Calculated properties

Within r2SCAN+U, NiCoTe$_2$O$_6$ (C2) (calculated at 600 K) is found to have a frequency at which the normalised accumulated lattice thermal conductivity for 100 nm crystallites reaches 50% of 52 cm-1 and a frequency at which the normalised accumulated lattice thermal conductivity for 100 nm crystallites reaches 90% of 318 cm-1.

Bi$_2$OSe$_2$ (P4/nmm) (calculated at 300 K) was studied in r2SCAN+rVV10, where its lattice contribution to the thermal conductivity equals 1.9 W m-1 K-1, its k$_L$ (no isotope scattering) equals 1.9 W m-1 K-1, its lattice thermal conductivity including grain-boundary scattering (100 nm grains) equals 1.6 W m-1 K-1, its lattice component of thermal diffusivity equals 1.1 mm²/s, its volumetric heat capacity at constant volume equals 1.64 MJ/(m³ K) and its heat-capacity-weighted anharmonic linewidth-to-frequency ratio in percent equals 5.7.

Within HSE06+SOC, GaSr$_6$N$_5$ (P6$_3$/mcm) is found to have an undoped thermopower at 900 K with ∇T along a of -626 μV/K and a Seebeck coefficient along c at zero doping and T = 900 K of -652 μV/K.

Electrons in Dy3InC (Pm-3m) was studied in HSE06, where its Seebeck coefficient (1e+18 cm⁻³ doping, 600 K) equals -27 μV/K, its Seebeck coefficient (1e+19 cm⁻³ doping, 600 K) equals -29 μV/K, its Seebeck coefficient (1e+20 cm⁻³ doping, 600 K) equals -46 μV/K and its Seebeck coefficient (1e+21 cm⁻³ doping, 600 K) equals -55 μV/K.